DFT results

[PET-OMat-S+D3(BJ) (machine-learned potential)] triclinic Bi2Sb4STe8 (P1, No. 1), arsenic substituting for bismuth (next to 2 S and 4 Te), 1 in every 4 substituted: substitution energy E_sub = 0.70 eV
[r2SCAN meta-GGA] orthorhombic Fe-Co-Pt-Ni compound FeCo2PtNi4 (Pmmm, No. 47): electronic DOS in a window of about ±0.4 eV centered on the Fermi energy = 0.750 states/eV per atom, spin polarisation of the electronic states near the Fermi level = -63.83 %, max. atomic spin moment ms = 2.972 Bohr magnetons
[HSE06 hybrid DFT] monoclinic Ti2V2C3 (titanium vanadium carbide) (C2/m, No. 12), (010) face, 4.5 Å thick: calculated band gap = 0.00 eV
[r2SCAN meta-GGA] tetragonal WNa3O4Cl (P4/nmm, No. 129), sulfur substituting for oxygen, 1 in every 16 substituted (remark: doubtful: the cell isn't fully relaxed): substitution energy E_sub = 2.72 eV
[SCAN] trigonal germanium monosulfide (GeS) (P3m1, No. 156): calculated band gap = 0.70 eV [experiment: GeS (Pnma): band gap 1.6 eV]
[rev-vdW-DF2] cubic Hf-Rh-Pd-Sn compound HfRhPdSn (F-43m, No. 216), neutral hafnium monovacancy, relative to the pure elements, supercell of 32 atoms (remark: doubtful: it includes the strain energy of another functional's geometry): formation energy = 1.79 eV
[HSEsol] (001) monoclinic Co-Ag-Cu compound CoAgCu surface (C2/m, No. 12), 13.5 Å thick: work function Φ = 4.12 eV
[SCAN+rVV10] In4Ga2As3Sb3 (P1), neutral In-on-As antisite (site 3 of 3), 36-atom cell, from the pure elements (remark: doubtful: it includes the strain energy of another functional's geometry): formation energy = 1.63 eV